PbBi12O20 in I23
functional: HSE06
calculated band gap: 3.1 eV

CO in Pnma, (120) surface
functional: r2SCAN+rVV10
surface energy: 0.1 J/m2

SO2F2 in P4_12_12, nitrogen replacing oxygen
functional: the study of a defect (r2SCAN+rVV10, along one configuration coordinate)
defect's Huang-Rhys factor: 9.2
room-temperature width of the acceptor's emission band: 0.787 eV

CuPd3Sc4 in P4/mmm, neutral scandium vacancy
functional: r2SCAN
change of the net moment by a vacancy: 0.00 μB

Ni12Mn3Mo in P4/mmm
functional: r2SCAN
density: 8.86 g/cm³
energy above competing phases: 17 meV/atom
cohesive energy: 4.60 eV/atom
states at Fermi level: 0.53 per eV per atom

Fe2Mn3Si3 in P6_3/mcm
functional: r2SCAN
formation energy: -0.4 eV/atom

InHf2C MAX phase
functional: r2SCAN+rVV10
volume: 17 Å³/atom

InCd2AgS4 in Pmn2_1, (100)-oriented surface
functional: r2SCAN
surface energy: 0.4 J/m2

TiCo2Si in Fm-3m, (110)-oriented surface
functional: r2SCAN
work function: 4.4 eV

Zr3O in R32, fluorine at an interstitial site
functional: LDA
binding energy of one added F atom: 4.03 eV
volume that one added F atom takes up: 3.6 Å³
change of the cell's net moment with one F atom added: 0.00 μB

Tb4SiSe3 in I4/mmm
functional: r2SCAN
bulk modulus: 81 GPa

defect chalcopyrite In2ZnSe4
functional: HSE06
formation energy: -0.7 eV/atom